ZnHg2CdS4 (Cm), under +1.5% shear between [010] and [100]; PET-MAD-S 1.6 (machine-learned potential); energy relative to the unstrained cell 0.233 meV/atom; shear stress 0.203 GPa
Ni3Cr (R-3m), -2.4% (0001) biaxial strain; PET-OMat-S (machine-learned potential); energy relative to the unstrained cell 19.50 meV/atom; mean in-plane stress, positive in tension -12.77 GPa
In2CuTe4 (I-4), +2% biaxial strain parallel to (100), zero out-of-plane strain; MACE-MPA-0 (machine-learned potential); energy relative to the unstrained cell 3.804 meV/atom; mean in-plane stress, positive in tension 0.856 GPa
alpha-tin, uniaxially strained by +1.6% along [001]; PET-OMAD-S (machine-learned potential); energy relative to the unstrained cell 1.029 meV/atom; uniaxial stress, positive in tension 0.579 GPa
InBP2 (P-4m2), +3% biaxial strain in the (001) plane, other dimensions held; SevenNet-0 (machine-learned potential); energy relative to the unstrained cell 14.83 meV/atom; mean in-plane stress, positive in tension 4.604 GPa
ordered Ge0.875Si0.125 (Cmm2), +2% biaxial strain parallel to (001), zero out-of-plane strain; DFT (PBE); energy relative to the unstrained cell 8.798 meV/atom; mean in-plane stress, positive in tension 2.872 GPa
ordered Cd0.5Zn0.5Te (R3m), -4.5% (0001) biaxial strain; bond-order (force field); energy relative to the unstrained cell 28.73 meV/atom; mean in-plane stress, positive in tension -3.696 GPa
Hg2Zn5S6Te (R3m), +2% biaxial strain in the (0001) plane, other dimensions held; Stillinger-Weber (force field); energy relative to the unstrained cell 12.71 meV/atom; mean in-plane stress, positive in tension 4.278 GPa
VHfTaC3 (P-3m1), +1.6% uniaxial strain along [0001], other dimensions held; PET-OMat-S (machine-learned potential); energy relative to the unstrained cell 3.990 meV/atom; uniaxial stress, positive in tension 7.319 GPa
Ni2Co5Fe7 (Cmmm), under +2.25% shear between [100] and [001]; PET-OMat-S (machine-learned potential); energy relative to the unstrained cell 2.033 meV/atom; shear stress 2.520 GPa
ordered Ge0.125Si0.875 (R3m), -4.5% biaxial strain parallel to (0001), zero out-of-plane strain; DFT (LDA) (remark: doubtful); energy relative to the unstrained cell 66.17 meV/atom
ordered Mo0.75W0.25S2 (Imm2), +1% (010) biaxial strain; r2SCAN+D3(BJ); energy relative to the unstrained cell 3.032 meV/atom; mean in-plane stress, positive in tension 2.864 GPa
β-gallium oxide, uniaxially strained by +2% along [010]; GFN1-xTB (tight binding); energy relative to the unstrained cell 2.011 meV/atom; uniaxial stress, positive in tension 2.850 GPa
Al4CuRu (Cmmm), +2% biaxial strain parallel to (100), zero out-of-plane strain; DFT (LDA) (remark: doubtful); energy relative to the unstrained cell 10.63 meV/atom
Ga5P2As2Sb (R3m), -3% biaxial strain in the (0001) plane; PET-OMAD-S (machine-learned potential); energy relative to the unstrained cell 19.00 meV/atom; mean in-plane stress, positive in tension -4.685 GPa
ScTaO4 (scandium tantalate) (Pnc2), uniaxially strained by +0.8% along [001]; MACE-MPA-0 (machine-learned potential); energy relative to the unstrained cell 0.372 meV/atom; uniaxial stress, positive in tension 1.244 GPa
Hg4ZnSe5 (R3m), +1% biaxial strain in the (0001) plane; LAK; energy relative to the unstrained cell 1.438 meV/atom; mean in-plane stress, positive in tension 0.776 GPa
CsGaS2-mC16 (C2/c), -0.5% uniaxial strain along [010]; DFT (PBE); energy relative to the unstrained cell 0.084 meV/atom; uniaxial stress, positive in tension -0.074 GPa
SnO, sheet, +1% biaxial strain in its plane; DFT (PBEsol); energy relative to the unstrained cell 1.654 meV/atom; mean in-plane stress, positive in tension 0.755 N/m
Ti2CaBaO6 (P4/mmm), +1.5% biaxial strain parallel to (001), zero out-of-plane strain; PET-MAD-S 1.6+D3(BJ) (machine-learned potential); energy relative to the unstrained cell 7.095 meV/atom; mean in-plane stress, positive in tension 6.083 GPa
ordered AlP0.5Sb0.5 (R3m), -2% (0001) biaxial strain; r2SCAN+rVV10; energy relative to the unstrained cell 9.776 meV/atom; mean in-plane stress, positive in tension -3.250 GPa
hcp Re (P63/mmc), +1.6% uniaxial strain along [1-100]; EAM (force field); energy relative to the unstrained cell 5.177 meV/atom; uniaxial stress, positive in tension 7.117 GPa
Fe7Co (P2/m), +1.6% biaxial strain in the (100) plane; MEAM (force field); energy relative to the unstrained cell 7.036 meV/atom; mean in-plane stress, positive in tension 5.864 GPa
Nb2SrBaO6 (Fm-3m), -2.25% (001) biaxial strain; MACE-MPA-0 (machine-learned potential); energy relative to the unstrained cell 16.59 meV/atom; mean in-plane stress, positive in tension -9.033 GPa